First-principles data

Crystal  Symmetry  Method  Result
CaMgCo2F8  Cmmm  HSE  theoretical minimum direct band gap 5.14 eV
SrPd3Cu2  P6/mmm  r²SCAN  atomic volume 17.4 A^3/atom
Ba2MgS3  Pnma  HSE  theoretical minimum direct band gap 3.18 eV; theoretical band-gap energy (incl. SOC) 3.15 eV
Hf4Fe3Cu  P4/mmm  r²SCAN  volume-specific absorption cross-section σ_abs/V of a small sphere in H₂O (400–700 nm) 12 μm²/μm³; volume-specific absorption cross-section σ_abs/V of a small sphere in H₂O (700–1350 nm) 6.5 μm²/μm³
CsTcH2Br8  P-1  r2SCAN+rVV10  number of 4p electrons per bromine atom in filled states 5.3; bromine 4p band centre (filled states only, valence band top at zero) -1.92 eV
C14H16N2O8Zn  P-1  r2SCAN+rVV10  heat of formation -0.43 eV/atom
Pd13B2  P-1  r²SCAN  principal EFG component V_zz at the B site 0.21 ×10²¹ V/m²; B-site field-gradient asymmetry parameter 0.58; abs(C_Q) for B 0.208 MHz; B NQR frequency ν_NQR (highest line) 0.110 MHz
Zr4AuInC2  P-6m2  r²SCAN  interband contribution to ε_2 at 0.5 eV 47; interband contribution to ε_2 at 0.75 eV 38; interband contribution to ε_2 at 1 eV 33; interband contribution to ε_2 at 1.25 eV 21; interband contribution to ε_2 at 1.5 eV 20; interband contribution to ε_2 at 2 eV 15
Li2SrNbF8  I-4  r²SCAN  atomic volume 12.0 A^3/atom
RbKAgCl3  P21/m  r2SCAN+rVV10  average atomic basin volume of rubidium from Bader analysis 27.8 Å3; average atomic basin volume of potassium from Bader analysis 20.7 Å3; average atomic basin volume of silver from Bader analysis 21.7 Å3; average atomic basin volume of chlorine from Bader analysis 34.8 Å3
BaSc2As2  I4/mmm  r2SCAN+rVV10  heat of formation -1.28 eV/atom
FeAlSi  I4mm  r²SCAN  largest spin magnetic moment in an atom-centered sphere 1.31 μ_B